DFT results

crystal  system  theory  remark  result
Si(100)-(2×1), with one Cl on each dimer atom  one impact of a neutral 25 eV Ar atom, incident along the normal, on a line that passes 1.91 Å from Si 1.2 Å below the top and 0.14 Å from Si 2.5 Å below the top, slab at 0 K, depths below the host's highest atom, negative above it  r2SCAN molecular dynamics  one trajectory, not a mean  increase in potential energy at t = 1.2 fs -0.03 eV; increase in potential energy at t = 7.1 fs 0.05 eV; increase in potential energy at t = 13 fs 0.42 eV; increase in potential energy at t = 19 fs 1.15 eV; increase in potential energy at t = 25.1 fs 1.56 eV; increase in potential energy at t = 31.2 fs 1.19 eV
clean W(110)  one impact of a neutral 25 eV F atom, incidence along the surface normal, impact parameter 0.87 Å with respect to first-layer W and 0.84 Å with respect to W at 2.1 Å depth, surface temperature 0 K, depth counted downward from the top host atom  r2SCAN molecular dynamics  one trajectory, not a mean  increase in potential energy at t = 0.5 fs -1.96 eV; increase in potential energy at t = 4.3 fs -3.28 eV; increase in potential energy at t = 8 fs -4.28 eV; increase in potential energy at t = 11.8 fs 4.16 eV; increase in potential energy at t = 13.8 fs 12.69 eV; increase in potential energy at t = 17 fs 2.97 eV
hydroxylated monoclinic HfO2(-111), with 2.3 terminal OH and 2.3 bridging OH per nm², then modified (OH replaced by Cl: 3.1 per nm²)  recoil ejection of Cl from the surface, outward normal impulse on the chlorine atom, bound to the surface via 2 hafnium neighbors and recessed 0.28 Å from the highest atom, recoil energy 6.889 eV, one trajectory in a 1.31 nm² cell at 0 K  r2SCAN molecular dynamics  the fragment may still share charge with the slab where its flight was stopped  increase in potential energy at t = 80.75 fs 4.73 eV
clean Si₀.₅Ge₀.₅(100) with the p(2×2) buckled-dimer reconstruction  recoil ejection of Ge from the surface, kick 50° from the outward normal at a random open azimuth to the Ge atom, which has 2 Ge-Ge and 1 Ge-Si bonds to the surface and is outermost, 1.22 nm² cell at 0 K, one trajectory after a recoil of 11.74 eV  r2SCAN molecular dynamics  -  increase in potential energy at t = 153.13 fs 5.30 eV; increase in potential energy at t = 193.26 fs 5.54 eV
clean Pt(111)  one impact of a neutral 4 eV Xe atom, incident axis tilted 45° from the surface normal, two top-layer Pt atoms 1.31 and 1.61 Å off axis, slab T = 0 K, depth from the top host atom (+ below, − above)  r2SCAN molecular dynamics  one trajectory, not a mean  increase in potential energy at t = 449 fs 0.63 eV
pristine Mo(110) after an uptake of 3.6 H atoms nm⁻²  recoil ejection of Mo from the surface, kick along the outward normal to the Mo atom, which has 10 Mo-Mo and 1 Mo-H bonds to the surface and lies 1.07 Å below the highest atom, 0.84 nm² cell at 0 K, one trajectory after a recoil of 8.206 eV  r2SCAN molecular dynamics  -  increase in potential energy at t = 13.99 fs 0.95 eV; increase in potential energy at t = 27.19 fs 2.17 eV; increase in potential energy at t = 42.59 fs 3.34 eV; increase in potential energy at t = 60.19 fs 4.50 eV; increase in potential energy at t = 79.99 fs 5.57 eV; increase in potential energy at t = 104.19 fs 6.45 eV
clean Cu(110)  recoil ejection of Cu from the surface, kick along the outward normal to the Cu atom, which has 11 Cu-Cu bonds to the surface and lies 1.14 Å below the highest atom, 0.72 nm² cell at 0 K, one trajectory after a recoil of 5.978 eV  r2SCAN molecular dynamics  -  increase in potential energy at t = 98.04 fs 3.48 eV; increase in potential energy at t = 120.01 fs 4.26 eV; increase in potential energy at t = 147.49 fs 4.91 eV; increase in potential energy at t = 175.93 fs 5.12 eV; increase in potential energy at t = 217.78 fs 5.21 eV
NH₂/NH-terminated amorphous Si₃N₄ after structural rearrangement  one impact of a neutral 25 eV Ar atom, incident along the normal, aimed at a point 0.1 Å from the middle of the widest gap between the top atoms, on a line that passes 1.87 Å from H 2.1 Å below the top and 0.54 Å from N 3.1 Å below the top, slab at 0 K, depths below the host's highest atom, negative above it  r2SCAN molecular dynamics  the total energy wasn't well conserved; one trajectory, not a mean; a learned potential made the glass  increase in potential energy at t = 1.2 fs -0.04 eV; increase in potential energy at t = 7.1 fs 0.02 eV; increase in potential energy at t = 13 fs 0.69 eV; increase in potential energy at t = 19.2 fs 4.39 eV; increase in potential energy at t = 24.8 fs 9.31 eV; increase in potential energy at t = 27.8 fs 9.77 eV
adsorbate-free AlN(101̄0)  recoil ejection of Al from the surface, outward normal impulse on the aluminum atom, bound to the surface via 3 nitrogen neighbors and recessed 0.21 Å from the highest atom, recoil energy 13.92 eV, one trajectory in a 0.93 nm² cell at 0 K  r2SCAN molecular dynamics  -  increase in potential energy at t = 54.19 fs 10.68 eV; increase in potential energy at t = 67.59 fs 11.15 eV; increase in potential energy at t = 83.06 fs 11.86 eV
initially bare TiN(100), then modified (N replaced by 2 O: 8.4 per nm²)  recoil ejection of O from the surface, one trajectory with 11.01 eV imparted along the outward normal to the topmost atom, O, held to the surface by 2 O-Ti bonds, 0.71 nm² surface cell at 0 K  r2SCAN molecular dynamics  -  increase in potential energy at t = 57.23 fs 9.29 eV
(0001) graphite surface  one impact of a neutral 48 eV Ar atom, incident along the normal, aimed at a point 0.1 Å from the highest C atom, on a line that passes 0.10 Å from C at the top and 1.36 Å from C at the top, slab at 0 K, depths below the host's highest atom, negative above it  r2SCAN molecular dynamics  one trajectory, not a mean  increase in potential energy at t = 39.2 fs 30.20 eV; increase in potential energy at t = 75 fs 28.23 eV; increase in potential energy at t = 88.9 fs 22.30 eV; increase in potential energy at t = 102.8 fs 23.13 eV; increase in potential energy at t = 128.6 fs 19.86 eV; increase in potential energy at t = 140.9 fs 13.75 eV
pristine Ru(0001) after an uptake of 4.0 O atoms nm⁻²  recoil ejection of O from the surface, one trajectory with 6.472 eV imparted along the outward normal to the topmost atom, O, held to the surface by 3 O-Ru bonds, 0.76 nm² surface cell at 0 K  r2SCAN molecular dynamics  -  increase in potential energy at t = 6.33 fs 1.49 eV; increase in potential energy at t = 14.24 fs 3.90 eV; increase in potential energy at t = 25.95 fs 5.30 eV; increase in potential energy at t = 40.03 fs 5.76 eV; increase in potential energy at t = 64.03 fs 5.88 eV